## CsRbReO4 in I-4
CHGNet 0.3.0+D3(BJ) (machine-learned potential) results
lowest optical phonon frequency at Γ (imaginary shown as negative): -27.45 cm⁻¹

## Si2GeSn in Pmm2
PET-OMAD-S (machine-learned potential) results
lowest optical phonon frequency at Γ (imaginary shown as negative): 69.66 cm⁻¹

## Ge4SSe2Te in I-42m
DFT-PBEsol results
lowest optical phonon frequency at Γ (imaginary shown as negative): -111.6 cm⁻¹

## Sn5SiGe6 in P3m1
GFN1-xTB (tight binding) results
lowest optical phonon frequency at Γ (imaginary shown as negative): 22.93 cm⁻¹

## La2AlSi2 in Immm
DFT-HSE06 results
lowest optical phonon frequency at Γ (imaginary shown as negative): 115.7 cm⁻¹

## Mg3BeZn2S6 in Cm
PET-OMAD-S (machine-learned potential) results
lowest optical phonon frequency at Γ (imaginary shown as negative): 66.75 cm⁻¹

## TiNi5 in Cmmm
MEAM (force field) results
lowest optical phonon frequency at Γ (imaginary shown as negative): 150.8 cm⁻¹

## KAl2TaO6 in R-3
MACE-MPA-0 (machine-learned potential) results
lowest optical phonon frequency at Γ (imaginary shown as negative): -144.3 cm⁻¹

## Y2WMoGe2C in Cm
SevenNet-0 (machine-learned potential) results
lowest optical phonon frequency at Γ (imaginary shown as negative): 93.55 cm⁻¹

## La4SbTe3 in Cmmm
PET-MAD-S 1.6 (machine-learned potential) results
lowest optical phonon frequency at Γ (imaginary shown as negative): 44.91 cm⁻¹

## Fe4Pt3Ni in Pmmm
MACE-MPA-0 (machine-learned potential) results
lowest optical phonon frequency at Γ (imaginary shown as negative): 84.93 cm⁻¹

## SrIr2SiGe in I4mm
DFT-PBEsol results
lowest optical phonon frequency at Γ (imaginary shown as negative): 125.7 cm⁻¹

## Ti3Ag3Au in Cmmm
MACE-MPA-0 (machine-learned potential) results
lowest optical phonon frequency at Γ (imaginary shown as negative): 41.15 cm⁻¹

## WTa5Ag2 in P-4m2
DFT-HSE06 results
lowest optical phonon frequency at Γ (imaginary shown as negative): -44.49 cm⁻¹

## Ti4CoCu in P4/mmm
MACE-MPA-0 (machine-learned potential) results
lowest optical phonon frequency at Γ (imaginary shown as negative): 105.0 cm⁻¹

## BeMg4Te5 in I-4
PET-MAD-S 1.6 (machine-learned potential) results
lowest optical phonon frequency at Γ (imaginary shown as negative): 63.57 cm⁻¹